Calculated properties

Calculations on monoclinic Al₂CoRu(001) surface (P2₁) (9.3 Å film) with RPBE yield an average DOS within approximately ±0.2 eV of the Fermi level of 1.071 states/eV per atom.

In experiments on MgO (Fm-3m), the electron affinity is 1.2 eV. Calculations on MgO(110) surface (10.5 Å film) with PBE+D3(BJ) yield an electron affinity χ of 2.60 eV.

With DFT (PBEsol), we obtain for Co substituting for Mn in Mn2AlB2 MAB phase (Cmmm) (1 in 10) an average DOS within approximately ±0.4 eV of the Fermi level of 0.576 states/eV per atom, a spin polarization near E_F of 4.19 %, a M_tot per cell of 3.409 Bohr magnetons and a largest local magnetic moment (spin contribution) of 0.729 Bohr magnetons.

Calculations on monoclinic V₂MgO₆(010) surface (C2/m) (6.9 Å film) with PBE+U yield an ionization potential of 7.36 eV.